Simulation summary

crystal & symmetry & system & method & remark & result \\
\hline
KY2S3 & P-3m1 & - & r2SCAN+rVV10 & - & width of the clear window above the lowest plasmon 0.04 eV; width of the hyperbolic range of photon energy 1.03 eV; chroma C* 28; lightness L* 53; redness a* 5; yellowness b* 27 \\
CaRh2P2 & I4/mmm, #139 & - & GGA-PBEsol & - & density 6.69 g/cm³; states at Fermi level 0.65 per eV per atom \\
MgIn3AsTe4 & Cm, #8 & - & GGA-PBE & - & density 4.96 g/cm³; energy above competing phases 40 meV/atom; cohesive energy 2.74 eV/atom; states at Fermi level 0.01 per eV per atom \\
cubic perovskite CsCaBr3 & Pm-3m, #221 & - & r²SCAN & without LO-TO splitting & highest zone-center phonon frequency 204 cm-1 \\
Ge2TeSe & R3m, #160 & - & an independent-particle absorption spectrum (r2SCAN, shifted to G0W0's gap) & - & absorption coefficient at 1064 nm 4.42 per μm; birefringence at 1064 nm 0.638; refractive index at 1064 nm 6.46; theoretical height of the onset of absorption above the band gap 0.17 eV \\
Lu4Se3S & Pm-3m, #221 & - & r²SCAN & - & density 9.41 g/cm³; energy above competing phases 59 meV/atom; cohesive energy 5.30 eV/atom; states at Fermi level 0.45 per eV per atom \\
CaMg2N2 & P-3m1, #164 & - & DD-r2SCANH & - & excess of the least direct gap over the band gap by DD-r2SCANH 0.00 eV \\
CoBe12 & I4/mmm, #139 & - & GGA-PBE & - & formation energy 0.0 eV/atom \\
ScOBr & Cmcm & - & r2SCAN+D4 & - & net magnetic moment 0.0 μB/atom \\
delafossite YCuO2 & R-3m, #166 & element: Cu & r²SCAN & - & field gradient Vzz at Cu -9.02 10²¹ V/m²; asymmetry η of the gradient at Cu 0.00; quadrupole coupling of ⁶³Cu 48.00 MHz; quadrupole resonance frequency of ⁶³Cu 24.00 MHz \\
Cs3Ag3As2 & R-3m & - & r2SCAN+rVV10 & - & density 5.63 g/cm³; energy above competing phases -41 meV/atom; cohesive energy 2.69 eV/atom \\
Ba2HgTeO6 & I4/m, #87 & - & r²SCAN & - & electronic permittivity by r2SCAN 4.85 \\
LiPt & P-6m2, #187 & - & r²SCAN & - & phonon-limited resistivity at 300 K along the best direction 3.25 μΩ cm \\
In7GeIrO8 & F-43m & - & r²SCAN & - & volume 15 Å³/atom \\
RbIBr2 & Pnma, #62 & - & r2SCAN+rVV10 & - & lowest optical vibration at Γ 33 cm⁻¹; highest vibration at Γ, with the longitudinal shift 205 cm⁻¹ \\
Sc2ZrN3 & P-3m1 & - & r²SCAN & - & volume 12 Å³/atom \\